Q: What does r2SCAN+rVV10 give for K2Pd3S4 (space group Fmmm)?
A: The formation energy is -0.8 eV/atom.

Q: What does DFT (r2SCAN) give for the cubic perovskite ScRh3B (100) surface?
A: The surface energy is 2.2 J/m2.